splitting of an adsorbed H2 molecule into 2 H adatoms on I-precovered Ir(111), I coverage 6.8 nm⁻², slab area 1.03 × 10⁻¹⁴ cm² per cell
functional: rev-vdW-DF2
remark: this method missed its lab check on clean surfaces' barriers; getting through the layer probably has a higher barrier; no saddle was found on the path
proposed-path peak energy vs. separately adsorbed products: 0.20 eV
peak energy of the proposed reaction pathway with respect to the gaseous reactant: 0.17 eV